DFT results

compound, system, functional, remark, shortest C–Rh bond length between adsorbate and surface [Å], maximum C–C bond distance in the adsorbate [Å]
Cp adsorbed on Rh(111) precovered with 9.9 O per nm², supercell area of 1.01 nm², rev-vdW-DF2, the search may have missed a lower arrangement of the layer, 2.14, 1.47